Calculated properties

* am-In₂O₃, O atom (bonded to 4 In; 2.76 Å from the defect) at an O vacancy holding one H (charge +1; as H on metal; the missing O was bonded to 4 In; nearest metals In at 2.0 Å, In at 2.4 Å, In at 2.5 Å, In at 2.6 Å and In at 3.4 Å): r²SCAN (remark: not checked against measurements; a learned potential made the glass; without the cell's charged background, about 0.2 eV higher per unit of positive charge; with the core hole its sign may differ) initial-state O 1s binding-energy shift (relative to its element's mean in the defect-free film) 0.09 eV, initial-state O 1s binding-energy shift (relative to the same atom without the defect) 0.23 eV
* SnS₂ (space group P3̄m1, no. 164), 1T polytype, pulled in tension in the [21̄1̄0] direction, other stresses relaxed: rev-vdW-DF2 true tensile stress (at 1% tensile strain) 1.05 GPa, true tensile stress (at 2.5% tensile strain) 2.46 GPa, true tensile stress (at 5% tensile strain) 4.46 GPa, true tensile stress (at 7.5% tensile strain) 6.05 GPa, true tensile stress (at 10% tensile strain) 7.30 GPa, true tensile stress (at 12.5% tensile strain) 8.28 GPa